Simulation summary

When the reaction OH* + MeOH → OMe* + H2O (surface group's replacement) on hydroxylated (111) surface of bixbyite-type In$_2$O$_3$, bearing 3.4 bridging OH groups per square nanometre (1.78 nm² cell) is calculated with RPBE//r²SCAN+rVV10 (remark: not checked against measurements; the barrier may be largely the molecule's release from another site), the activation barrier (from the adsorbed state) is 0.60 eV, the transition-state energy (relative to the separated reactants) is 0.16 eV, the reverse barrier (largest rise from a minimum to a saddle) is 0.40 eV and the overall barrier (largest rise from any state to a later one, desorption included) is 0.61 eV. When a pair made of a lanthanum-for-hafnium substitution and the hydrogen interstitial in ordered Hf$_{0.5}$Zr$_{0.5}$O$_2$ in Pc, monoclinic (polar orthorhombic phase, Hf and Zr in alternate (001) planes, charge +1, spin 1/2, about C1 symmetry, nucleus: O with 1 O at 2.07 Å, 2 Hf at 2.20 to 2.25 Å and 2 Zr at 2.20 to 2.35 Å, 2.07 Å from the atom with the most spin) is calculated with r²SCAN on HSE06 geometries (remark: a lower, rearranged state exists; in a test radical the isotropic part was over 25% off the all-electron value), the isotropic ¹⁷O hyperfine coupling a is -85.9 MHz and the axial ¹⁷O hyperfine coupling b (A∥ = a + 2b) is -63.5 MHz. We ran rev-vdW-DF2 on H3SiNMe2 adsorbed on the clean Ru(10$\bar{1}$0) surface (coverage 1.09 per nm², reacted: split into SiC2H6N (on Ru) and 3 × H (on Ru), 3 Si-H bonds opened) (remark: the same calculation in r2SCAN+rVV10 missed its lab check) and found that its reactive adsorption energy from the gas (negative if exothermic) is -4.31 eV. We ran HSE06 on W on Hf's site next to Y on Hf's site in monoclinic HfO2 in P21/c (charge 0, spin 1/2, about C1 symmetry, nucleus: Hf with 7 O at 2.04 to 2.23 Å, 3.4 Å from the atom with the most spin) (remark: hardly checked against measurements for such a metal; the isotropic part lacks core polarization) and found that its isotropic ¹⁷⁷Hf hyperfine coupling a is 26.8 MHz and its axial ¹⁷⁷Hf hyperfine coupling b (A∥ = a + 2b) is 0.96 MHz. We ran r2SCAN on BaO$_3$Ti in P4mm, tetragonal (tetragonal perovskite structure, in tension along [111], other stresses relaxed) (remark: in r2SCAN the structure is unstable, or nearly so, even before it's strained; the structure may change to another form before the highest stress) and found that its shortest Ti-O distance (among the unstrained crystal's neighbours, at the highest stress) is 1.8 Å, its longest Ti-O distance (among the unstrained crystal's neighbours, at the highest stress) is 2.57 Å, its shortest Ba-O distance (among the unstrained crystal's neighbours, at the highest stress) is 2.78 Å and its longest Ba-O distance (among the unstrained crystal's neighbours, at the highest stress) is 3.55 Å. When an O atom (in C2H3O2; bonded to C, and to 2 La of the surface; accepting an H bond from O) of the adsorbed product of the step OH* + AcOH → OAc* + H2O on hydroxyl-terminated hexagonal La$_2$O$_3$(0001) with a surface OH density of 10.0 nm⁻² (coverage 0.83 per nm²) is calculated with r²SCAN ΔSCF on r²SCAN+rVV10 geometries (remark: not checked against measurements; one of several forms of this termination; the surface is metastable, as it has a lower form; the product may have lower forms; a little less sure, as it converged slowly), the core-level O 1s binding-energy shift (relative to O bonded to C in gaseous AcOH) is -2.55 eV and the final-state (screening) part of the O 1s shift (relative to O bonded to C in gaseous AcOH) is -1.91 eV. We ran LAK on r²SCAN geometries on an O atom (bonded to 1 Ga and 2 Zn; 2.85 Å from the defect) at an O vacancy holding two H (charge 0; as two H on metals; the missing O was bonded to 1 Ga and 3 Zn; nearest metals Ga at 1.6 Å, Zn at 2.1 Å, Zn at 2.2 Å, Zn at 3.0 Å and Zn at 3.5 Å) in a-GaZnO (Ga:Zn = 1:5) (remark: such values missed their lab check; a learned potential made the glass; includes a lasting rearrangement of the glass) and found that its quadrupole coupling C_Q of ¹⁷O is 4.50 MHz. When (111) cleavage with Sn replacing Cu atoms at the fracture plane in Cu in Fm$\bar{3}$m, cubic (6.03 Sn per nm² or 1 per 3 primitive cells of the plane, neutral cell, cut between atomic planes 2.06 Å apart) is calculated with r²SCAN+rVV10 on r²SCAN geometries (remark: the same calculation in r2SCAN missed its lab check), the change in the relaxed work of separation per Sn atom (its segregation energy from the crystal to the new surface, negative if it embrittles) is -1.51 eV and the relative change in the relaxed work of separation (from the pure crystal's) is -39.1 %. We ran optB88-vdW//rev-vdW-DF2 on the reaction chd* → cyclo[CH2CHCHCHCHCH]* + H* on Rh(111) precovered with 6.0 Cl per nm² (1.01 nm² cell, chd: 1,3-cyclohexadiene) (remark: the same calculation in rev-vdW-DF2 missed its lab check on clean surfaces' barriers; the layer rearranges into a higher form than its reference, and a lower one may exist) and found that its activation barrier from the adsorbed reactant is 0.35 eV. When Pd at the coincidence interface of Mo(110) with O-terminated α-quartz SiO2(0001) (one solute atom per 1.19 nm², matched at 17:6 surface cells, rotated by 4.7°, SiO2 strained by -0.9% and -4.3%) is calculated with PBEsol (remark: not checked against measurements; an idealized interface, with no sites tried inside the SiO2; the partner has distorted), the segregation energy from a substitutional site in bulk Mo (negative if bound) (most stable site) is -1.67 eV. When the gas-phase oxidative addition Ir(acac)(cod) + CH$_3$CH$_2$I → Ir(C$_2$H$_5$)(acac)(cod)I (acac: acetylacetonate, cod: 1,5-cyclooctadiene) is calculated with r²SCAN-D4//ωB97X-D3(BJ) (remark: the same calculation in ωB97M-V missed its lab check on activation energies; backside and radical paths weren't searched), the activation enthalpy at 298 K (from separated reactants, singlet path) is 106.8 kJ/mol. When AlP:Ge (F-43m, N_Ge = 3.8×10²⁰ cm⁻³, 1.56% of Al sites) (periodic array of neutral dopants, at the undoped r2SCAN lattice, no spin-orbit coupling) is calculated with LAK on r²SCAN geometries (remark: not checked against measurements; dopant states pin the Fermi level, so the carrier count is an estimate), the Fermi level above the conduction band edge (undoped host with as many electrons in rigid bands) is 0.114 eV and the density of states at the Fermi level (undoped host with as many electrons in rigid bands) is 1.9e+21 per eV per cm³. When a freestanding (0001)-oriented film of wurtzite ZnO (P63mc, 10 cation layers thick) (2×2 cell, with 2 × (OH⁻ added on the positive face and H⁺ added on the negative face) per 36 Å² cell) is calculated with one-shot HSE06 on r²SCAN+rVV10 orbitals and geometries (remark: not checked against measurements), the surface energy (mean of both faces, relative to the crystal and free H2O at 0 K) is 0.44 J/m² and the energy relative to the bulk wurtzite (P63mc) phase and free H2O at 0 K is 50.0 meV per cation. We ran harmonic transition-state theory on optB88-vdW//rev-vdW-DF2 on the reaction cyclo[CH2CH2CH2CH2CH2CH]* → cyclo[CH2CH2CH2CH2CHCH]* + H* on Al/Ru-terminated RuAl(110) (remark: the same calculation in rev-vdW-DF2 missed its lab check on barriers) and found that its log10 of the forward rate constant in s⁻¹ (200 °C) is 12.9, its log10 of the forward rate constant in s⁻¹ (300 °C) is 12.9, its log10 of the forward rate constant in s⁻¹ (400 °C) is 13.0 and its log10 of the backward rate constant in s⁻¹ (300 °C, per site at unit coverages) is 6.9. We ran transition-state theory with Eckart tunneling on PW6B95-D3(BJ)//ωB97X-D3(BJ) on the gas-phase protolysis Sc(Me-amd)Cp2 + HI → Sc(Me-amd)CpI + CpH (Me-amd: N,N'-dimethylacetamidinate) (remark: the same calculation in ωB97M-V missed its lab check on rates) and found that its log10 of the rate constant in cm³ molecule⁻¹ s⁻¹ (100 °C, high-pressure limit) is -18.5, its log10 of the rate constant in cm³ molecule⁻¹ s⁻¹ (200 °C, high-pressure limit) is -17.7, its log10 of the rate constant in cm³ molecule⁻¹ s⁻¹ (300 °C, high-pressure limit) is -17.1 and its log10 of the rate constant in cm³ molecule⁻¹ s⁻¹ (400 °C, high-pressure limit) is -16.7. When a pair made of an aluminum-for-germanium substitution and a nitrogen-for-oxygen substitution in argutite (GeO$_2$) (in its lowest form at each charge) is calculated with r2SCAN (remark: depends on the cell's size; not checked against measurements), the relaxation volume (charge +4, Fermi level at the valence band top) is 15.9 Å³, the relaxation volume (charge +4, Fermi level at the conduction band bottom) is 48.8 Å³, the slope of the formation energy with tensile biaxial strain in the (001) plane (charge +4, Fermi level at the valence band top) is -377 meV/%, the slope of the formation energy with tensile strain under uniaxial stress along [100] (charge +4, Fermi level at the valence band top, minimum over orientations) is -157 meV/% and the slope of the formation energy with tensile strain under uniaxial stress along [100] (charge +4, Fermi level at the valence band top, maximum over orientations) is -43 meV/%. We ran r2SCAN on an O atom (neighbours Ga at 1.84 Å (which has 4 O), Ga at 1.86 Å (4 O), Ga at 2.00 Å (4 O); 3.69 Å from the defect) at interstitial H (charge -1; as H on metal; nearest metals Ga at 1.7 Å, Zn at 1.8 Å, Ga at 2.7 Å, Ga at 3.1 Å and In at 3.2 Å) in amorphous 2:3:1 indium-gallium-zinc oxide (remark: such values missed their lab check; a learned potential made the glass; usually not the lowest form at this charge) and found that its quadrupole coupling C_Q of ¹⁷O is 4.83 MHz and its field-gradient asymmetry η is 0.68. We ran HSE06 on r²SCAN geometries on an O atom (bonded to 1 In and 2 Zn; 3.06 Å from the defect) at an O vacancy (charge +2; the missing O was bonded to 2 In and 2 Zn; nearest metals Zn at 2.1 Å, In at 2.2 Å, In at 2.4 Å, Zn at 3.1 Å and In at 3.8 Å) in amorphous 3:1:1 indium-gallium-zinc oxide (remark: such values missed their lab check; a learned potential made the glass) and found that its quadrupole coupling C_Q of ¹⁷O is 4.91 MHz. We ran HSE06 on a pair made of a sulfur substitutional and the oxygen interstitial in diamond-cubic Ge (at the measured lattice, charge +1, spin 1/2, about C1 symmetry, nucleus: Ge with 4 Ge at 2.44 to 2.45 Å, 6.11 Å from the atom with the most spin) (remark: the isotropic part lacks core polarization) and found that its principal ⁷³Ge hyperfine value (smallest in size) is -14.4 MHz, its principal ⁷³Ge hyperfine value (middle in size) is -14.7 MHz and its principal ⁷³Ge hyperfine value (largest in size) is -17.4 MHz. When Al(C$_2$H$_5$)$_3$ adsorbed on aluminum-terminated Al$_3$Ti(110) after deposition of 17.1 at./nm² of aluminum (1.4 nm² cell) is calculated with RPBE//rev-vdW-DF2 (remark: the same calculation in rev-vdW-DF2 missed its lab check on clean surfaces), the adsorption energy (negative if bound) is 0.20 eV. When a pair made of a gallium-for-silicon substitution and the hydrogen interstitial in 4H-CSi (4H polytype, charge -1, spin 1/2, on the quasi-cubic site of Si, about Cs symmetry, nucleus: Si with 4 C at 1.85 to 1.90 Å, 3.9 Å from the atom with the most spin, mean of 2 alike) is calculated with PBEsol on HSE06 geometries (remark: this charge is never the stable one; the isotropic part lacks core polarization), the isotropic ²⁹Si hyperfine coupling a is -32.1 MHz and the axial ²⁹Si hyperfine coupling b (A∥ = a + 2b) is -3.84 MHz. We ran r2SCAN on a Ga atom (bonded to 4 O; 3.14 Å from the defect) at an O vacancy (charge +2; the missing O was bonded to 4 Zn; nearest metals Zn at 2.2 Å, Zn at 2.6 Å, Zn at 2.8 Å, Ga at 3.1 Å and Zn at 3.3 Å) in a-GaZnO (Ga:Zn = 1:2) (remark: not checked against measurements; a learned potential made the glass; includes a lasting rearrangement of the glass; without the cell's charged background, about 0.2 eV higher per unit of positive charge; with the core hole its sign may differ) and found that its initial-state Ga 1s binding-energy shift (relative to its element's mean in the defect-free film) is 0.38 eV and its initial-state Ga 1s binding-energy shift (relative to the same atom without the defect) is -0.03 eV. We ran r2SCAN on TeZn in F$\bar{4}$3m, cubic (in tension along [110], other stresses relaxed) and found that its volume change (at 1% tensile strain) is 0.4 %, its volume change (at 2.5% tensile strain) is 1.1 %, its volume change (at 5% tensile strain) is 2.1 %, its volume change (at 7.5% tensile strain) is 3.0 %, its volume change (at 10% tensile strain) is 3.8 % and its volume change (at 12.5% tensile strain) is 4.4 %. We ran LAK on r²SCAN geometries on an O atom (bonded to 4 In; 3.78 Å from the defect) at interstitial H (charge -1; as a hydroxyl; nearest metals Zn at 2.4 Å, In at 2.6 Å, In at 2.6 Å, In at 2.7 Å and In at 2.9 Å) in a-InZnO (In:Zn = 5:1) (remark: such values missed their lab check; a learned potential made the glass; metals trap two of the electrons, and in HSE06 such forms are almost never as stable as charge +1; includes a lasting rearrangement of the glass) and found that its quadrupole coupling C_Q of ¹⁷O is 2.11 MHz. When wurtzite Al0.67Sc0.33N with Ca on 8.33% of the cation sites and Ti on 8.33% of the cation sites (stress-free, one quasi-random Al24Sc16Ti4Ca4N48 cell, single domain) is calculated with LDA (remark: not checked against measurements), the piezoelectric constant e31 is -0.84 C/m², the piezoelectric constant e15 is -0.18 C/m² and the piezoelectric constant e31,f of a clamped film is -6.32 C/m². When an O atom (bonded to 3 In and 1 Zn; 3.24 Å from the defect) at interstitial H (charge +1; as a hydroxyl; nearest metals Zn at 2.4 Å, In at 2.5 Å, Zn at 2.7 Å, In at 2.8 Å and Ga at 2.8 Å) in amorphous 3:1:2 indium-gallium-zinc oxide is calculated with LAK on r²SCAN geometries (remark: such values missed their lab check; a learned potential made the glass), the quadrupole coupling C_Q of ¹⁷O is -1.41 MHz. We ran HSE06 on a pair made of a vacancy on the silicon sublattice and the hydrogen interstitial in α-quartz O$_2$Si in P3$_2$21, trigonal (net spin 2 μB at charge +1 and 1 μB at charge 0) (remark: one vibration describes it poorly; from an extrapolated curve; such values missed their lab check) and found that its Huang Rhys factor (charge +1, from the geometry of charge 0) is 45. We ran HSE06-D3(BJ)//r²SCAN+rVV10 on the reaction N-Ta(NH2)(NMe2)3* + NH3 → N-Ta(NH2)2(NMe2)2* + HNMe2 (co-reactant's ligand exchange; following N-H* + Ta(NMe2)5 → N-Ta(NMe2)4* + HNMe2 and then N-Ta(NMe2)4* + NH3 → N-Ta(NH2)(NMe2)3* + HNMe2; the grafted Ta is bonded to one NH of the surface) on β-Si$_3$N$_4$(0001) surface with 6.0 NH$_2$/nm² and 6.0 NH/nm² (1.50 nm² cell) (remark: not checked against measurements) and found that its adsorption energy before reaction (negative if bound) is -0.40 eV, its reaction energy (from the separated reactants to the separated products) is 0.01 eV, its reaction energy (from the separated reactants to the separated products, at the best site found) is -0.10 eV, its reaction energy (from the separated reactants to the adsorbed products, before desorption) is 0.06 eV and its desorption energy of the gaseous product is -0.05 eV. When tin diffusion by exchange with a vacancy in RuTi in Pm$\bar{3}$m, cubic (on Ti's site, paired with a vacancy of Ti) is calculated with RPBE on r²SCAN geometries (remark: not checked against measurements), the solute-vacancy binding energy (positive if they attract) is 0.09 eV. We ran binary-encounter-Bethe (BEB) theory on G0W0 levels//ωB97X-D3(BJ) on gaseous TeO2Cl (name: chlorodioxotellurium) (remark: not checked against measurements) and found that its electron energy at the peak of the ionization cross section is 78 eV. We ran DD-PBE0 on HSE06 geometries on a niobium-for-gallium substitution in β-Ga$_2$O$_3$ (charge +1, spin 1/2, on the Ga site with 6 O at a mean 2.00 Å, about Cs symmetry, nucleus: Ga with 6 O at 1.92 to 2.08 Å, 3.12 Å from the atom with the most spin, mean of 2 alike) (remark: the isotropic part lacks core polarization) and found that its isotropic ⁶⁹Ga hyperfine coupling a is 194 MHz and its axial ⁶⁹Ga hyperfine coupling b (A∥ = a + 2b) is 2.43 MHz. We ran rev-vdW-DF2//r²SCAN+rVV10 on the etch step (*Cl)3(*O)(*OH)ZrCl → the surface without it + ZrCl4(g) (ZrCl4 leaving; once the site has reacted with 4 HCl) on bare (001)-oriented monoclinic ZrO$_2$ surface (1.07 nm² cell) (remark: not checked against measurements; the products lie above the transition state; the saddle covers only part of the step; the surface is metastable, as it has a lower form) and found that its activation barrier is 1.76 eV and its overall barrier (largest rise from any state to a later one, desorption included) is 2.24 eV.